Computed values

Formula; Space group; Case; Functional; Result; lab value
TlGe3SbTe5; No. 160; -; r²SCAN+rVV10; "crystal density 6.69 g cm⁻³; ΔE vs. competing phases 26 meV/atom; cohesive energy E_c 3.10 eV/atom"; -
WIr2Zn; No. 47; -; r2SCAN; "crystal density 18.29 g cm⁻³; cohesive energy E_c 6.18 eV/atom; electronic density of states at the Fermi level N(E_F) 0.427 per eV per atom"; -
MnCo3B4; No. 11; -; r2SCAN; "crystal density 7.32 g cm⁻³; ΔE vs. competing phases 31 meV/atom; cohesive energy E_c 5.57 eV/atom; electronic density of states at the Fermi level N(E_F) 0.25 per eV per atom"; -
Mg2PtGe; No. 194; -; r2SCAN; "crystal density 7.46 g cm⁻³; ΔE vs. competing phases 11 meV/atom; cohesive energy E_c 3.85 eV/atom; electronic density of states at the Fermi level N(E_F) 0.18 per eV per atom"; -
Zr7Pd16InGa8; Fm-3m; -; PBEsol; "crystal density 9.70 g cm⁻³; ΔE vs. competing phases 68 meV/atom; electronic density of states at the Fermi level N(E_F) 0.62 per eV per atom"; -
ArRh34S30; No. 221; spin polarisation off; r2SCAN; "crystal density 7.45 g cm⁻³; cohesive energy E_c 4.68 eV/atom; electronic density of states at the Fermi level N(E_F) 0.351 per eV per atom"; -
zinc blende cobalt monoxide; No. 216; -; r2SCAN; "crystal density 5.46 g cm⁻³; cohesive energy E_c 4.90 eV/atom"; "CoO (Fm-3m): cohesive energy = 937 kJ/mol (heats of formation); CoO (rock salt, Fm-3m): density = 6.438 g/cm³ (299 K, X-ray density)"
La3InO6; R-3; -; r2SCAN; "crystal density 6.17 g cm⁻³; ΔE vs. competing phases 31 meV/atom; cohesive energy E_c 6.32 eV/atom"; -